First-principles data

Formula & Space group & Method & Remark & WO3–MoO3 mixing energy (P4/nmm endmembers as reference) [meV/atom] \\
\hline
ordered Mo0.5W0.5O3 & P4mm & PET-OMat-S (machine-learned potential) & doubtful: the cell and its end members may not have kept one structure & 8.453 \\